DFT results

r2SCAN+rVV10 run on hydroxylated m-HfO2(-111), OH_t = 2.3 nm⁻² and OH_br = 2.3 nm⁻² (t = terminal, br = bridging), reaction O-Ta(NtBu)(NEt2)2* + H2O → O-Ta(NtBu)(NEt2)(OH)* + HNEt2 (co-reactant's ligand exchange; following O-H* + Ta(NtBu)(NEt2)3 → O-Ta(NtBu)(NEt2)2* + HNEt2; the grafted Ta is bonded to two O of the surface), 1.31 nm² simulation cell finished: Bader atomic charge Q(Hf) of the reacting atom in the transition-state structure = 2.73 e, Bader atomic charge Q(Ta) of the reacting atom in the transition-state structure = 2.68 e, Bader atomic charge Q(N) of the reacting atom in the transition-state structure = -1.25 e, Bader atomic charge Q(O) of the reacting atom in the transition-state structure = -1.26 e, Bader atomic charge Q(H) of the reacting atom in the transition-state structure = 0.58 e
r2SCAN+rVV10 run on HfF4(100) facet, ligand transfer F* + Al(CH3)3 → CH3* + AlF(CH3)2, which hands CH3 to a top Hf atom (originally bonded to 6 F; already with 2 CH3 in place of as many F), in-plane supercell area: 1.52 nm2 (remark: the saddle covers only part of the step; the saddle may be that of another motion) finished: q_TS(Hf) of the reacting atom (Bader) = 2.50 e, q_TS(F) of the reacting atom (Bader) = -0.76 e, q_TS(Al) of the reacting atom (Bader) = 2.40 e, q_TS(C) of the reacting atom (Bader) = -0.38 e